First-principles data

[HSE06] Pt9Ni2Mn in P-3m1: average DOS within approximately ±0.4 eV of the Fermi level = 0.546 states/eV per atom, spin polarization near the Fermi level = 1.25 %, highest spin moment of any atom = 4.353 μ_B
[PBEsol+D3(BJ)] Ba10CaLa in I4/mmm, +2% biaxial strain in the (100) plane: average DOS within approximately ±0.4 eV of the Fermi level = 1.682 states/eV per atom
[PBEsol+SOC] Ni3Ru2 in C2/m: average DOS within approximately ±0.4 eV of the Fermi level = 1.516 states/eV per atom, highest spin moment of any atom = 0.483 μ_B, maximum absolute site-resolved orbital moment m_orb = 0.043 μ_B
[TM] AlGa4BN2As4 in Cm: average DOS within approximately ±0.4 eV of the Fermi level = 0.080 states/eV per atom
[WC] Ti3AlC in Pm-3m: average DOS within approximately ±0.4 eV of the Fermi level = 0.683 states/eV per atom
[PBEsol] RuCo2NiSi8 in P4/mmm, +2% biaxial strain in the (001) plane: average DOS within approximately ±0.4 eV of the Fermi level = 0.380 states/eV per atom, mean in-plane normal stress in the tension-positive convention = 2.375 GPa
[r2SCAN] Mo9TiTa2 in Immm: average DOS within approximately ±0.4 eV of the Fermi level = 0.525 states/eV per atom, maximum phonon frequency at Γ (simulation cell) = 284.0 cm-1, mixing energy relative to TiMo3 and TaMo3 in the Immm structure = -1.876 meV atom⁻¹
[HSE06] HfV2InC in P4/mmm: average DOS within approximately ±0.4 eV of the Fermi level = 0.530 states/eV per atom
[PBEsol] LuGeS in P4/nmm: average DOS within approximately ±0.4 eV of the Fermi level = 0.315 states/eV per atom
[PBEsol] germanium diselenide (GeSe2) in P-3m1 (remark: doubtful): average DOS within approximately ±0.4 eV of the Fermi level = 0.348 states/eV per atom
[WC] Zr6CN5 in P4/mmm: average DOS within approximately ±0.4 eV of the Fermi level = 0.300 states/eV per atom
[HSE06] ZnAuPd2 in Cmmm: average DOS within approximately ±0.4 eV of the Fermi level = 0.195 states/eV per atom
[BEEF-vdW] AlZn3 in Pm-3m: average DOS within approximately ±0.4 eV of the Fermi level = 0.296 states/eV per atom
[optB86b-vdW] RuPtO4 in Cmmm: average DOS within approximately ±0.4 eV of the Fermi level = 0.546 states/eV per atom, spin polarization near the Fermi level = 6.53 %, highest spin moment of any atom = 0.277 μ_B
[PBEsol] Mo2WRuCN in C2: average DOS within approximately ±0.4 eV of the Fermi level = 0.643 states/eV per atom, maximum phonon frequency at Γ (simulation cell) = 782.9 cm-1, mixing energy relative to Mo3RuCN and W3RuCN in the Imm2 structure = 9.011 meV atom⁻¹
[vdW-DF-C09] NiCo3Nb2Si4 in C222: average DOS within approximately ±0.4 eV of the Fermi level = 0.635 states/eV per atom, spin polarization near the Fermi level = 0.72 %, highest spin moment of any atom = 0.078 μ_B
[MVS] BiSn6Au3Sb2 in C2/m, uniaxial [001] strain of +1.5%, laterally clamped: average DOS within approximately ±0.4 eV of the Fermi level = 0.415 states/eV per atom
[BLYP] SnNi10Si in C2/m: average DOS within approximately ±0.4 eV of the Fermi level = 1.277 states/eV per atom, spin polarization near the Fermi level = -11.57 %, highest spin moment of any atom = 0.123 μ_B
[optB88-vdW] TiHfSe4 in C2/c: average DOS within approximately ±0.4 eV of the Fermi level = 0.295 states/eV per atom
[rVV10] ZrTiTe4 in P2/m: average DOS within approximately ±0.4 eV of the Fermi level = 0.494 states/eV per atom
[r2SCAN+D3(BJ)+SOC] LaRhC2 in Amm2: average DOS within approximately ±0.4 eV of the Fermi level = 0.180 states/eV per atom
[BEEF-vdW] CoLuC in P42/mmc: average DOS within approximately ±0.4 eV of the Fermi level = 0.638 states/eV per atom, spin polarization near the Fermi level = -27.15 %, highest spin moment of any atom = 0.499 μ_B
[r2SCAN+SOC] Fe2LaSrO6 in Fm-3m: average DOS within approximately ±0.4 eV of the Fermi level = 0.242 states/eV per atom, highest spin moment of any atom = 3.552 μ_B, maximum absolute site-resolved orbital moment m_orb = 0.026 μ_B
[HSE06] ScCoNi2B2 in Cccm: average DOS within approximately ±0.4 eV of the Fermi level = 0.270 states/eV per atom, maximum phonon frequency at Γ (simulation cell) = 729.9 cm-1